Calculated properties

| formula | space group | system | theory | remark | result | expt. |
|---|---|---|---|---|---|---|
| Hf3CoCu5 | P-62m | face: (0 0 1) | r²SCAN+rVV10 | - | ⟨γ⟩_Wulff 2.20 J m⁻²; particle flatness (Wulff model) 1.07; elongation ratio of the Wulff shape 1; 5 nm particle formation energy 0.152 eV/atom; relative area of the {0001} form in the equilibrium morphology 6 % | - |
| BiSc4IrSb4I30 | P1 | - | r²SCAN+D3 | - | formation enthalpy -0.78 eV/atom | - |
| CuMgZnAlS4 | I-4 | - | DFT (r2SCAN) | - | bulk modulus 77 GPa | - |
| Mg3VS4 | R-3m | - | hybrid DFT (HSE06) | - | calculated direct band gap 3.16 eV | - |
| Pr8BiV4O20(AsO4)3 | I-42m | - | DFT (r2SCAN) | - | formation enthalpy -2.83 eV/atom | - |
| TaW4Bi | P4/nmm | - | DFT (r2SCAN) | - | theoretical density 16.34 g/cm3; decomposition energy ΔEd (compound minus competing phases) 138 meV atom⁻¹; atomisation energy per atom 6.95 eV/atom; electronic density of states at the Fermi level N(EF) 0.42 per eV per atom | - |
| TlIn2O3(OH)3(010) slab | Pmn21 | - | r²SCAN+rVV10 | about 1.0 eV more on a face of like energy | depth of the conduction band minimum below the vacuum level in semilocal DFT 4.13 eV; ionisation potential from a semi-local functional 5.88 eV | - |
| Cd2HfO4 | Pbam | - | the study of doping limits (r²SCAN, against HSE06's band edges) | - | p-type pinning energy relative to the VBM 1.66 eV; n-type pinning energy below the CBM -0.29 eV | - |
| Al2V4O13 | C2/m | - | hybrid DFT (HSE06) | - | net magnetization 0.00 μ_B/atom | - |
| Mg3ZnO4 | I4/mmm | - | DFT (r2SCAN) | - | bulk modulus 173 GPa | - |
| Ba2SnB6O6S6 | R-3 | - | DFT (r2SCAN) | - | formation enthalpy -1.83 eV/atom | - |
| Ac3Fe2Sb6 | P2/c | - | DFT (r2SCAN) | - | net magnetization 0.00 μ_B/atom | - |
| Sc7Hg4B12 | R-3m | - | DFT (r2SCAN) | - | cell volume per atom 12.8 A^3/atom | - |
| CsTh2As2P | P-3m1 | - | r²SCAN+rVV10 | - | theoretical density 6.74 g/cm3; decomposition energy ΔEd (compound minus competing phases) 31 meV atom⁻¹; atomisation energy per atom 5.16 eV/atom | - |
| Pd5Sb | Cmmm | - | DFT (r2SCAN) | - | bulk modulus 170 GPa | - |
| AgCO3(110) slab | Cmcm | - | DFT (r2SCAN) | - | surface energy 0.08 J m⁻² | - |
| YTiSbO6(2-1-12) slab | P312 | against: Si | band alignment (HSE06, as a correction to r²SCAN+rVV10) | about 0.7 eV less on a face of like energy | HSE06 hole injection barrier from silicon at the most stable surface 3.04 eV | - |
| Ir2Sn2Sb | P63/mmc | - | DFT (r2SCAN) | - | theoretical density 11.91 g/cm3; decomposition energy ΔEd (compound minus competing phases) 65 meV atom⁻¹; atomisation energy per atom 4.88 eV/atom; electronic density of states at the Fermi level N(EF) 0.29 per eV per atom | - |
| Zr16Au17In15 | I-43m | v_In^{×}, in the indium-rich limit | DFT (r2SCAN) | - | formation energy E_f 3.31 eV | - |
| antiperovskite La3InN | Pm-3m | - | DFT (r2SCAN) | - | G-modulus 45 GPa; Young's modulus (Y) 112 GPa | - |
| Mn2Ti2F15 | P21 | - | r²SCAN+U+rVV10 | - | calculated direct band gap 1.13 eV | - |
| Ti28N33 | Fmmm | - | DFT (r2SCAN) | - | net magnetization 0.00 μ_B/atom | - |
| MnAl6 | Cmcm | - | DFT (r2SCAN) | - | theoretical density 3.39 g/cm3; decomposition energy ΔEd (compound minus competing phases) 16 meV atom⁻¹; atomisation energy per atom 3.66 eV/atom; electronic density of states at the Fermi level N(EF) 0.30 per eV per atom | density 3.3065 g/cm³ (single crystal, contains slight Zn, Zn0.03Mn0.96Al6, X-ray density) |
| PbLa3Sb4S12(210) slab | P1 | - | r²SCAN+rVV10 | - | surface energy 0.51 J m⁻² | - |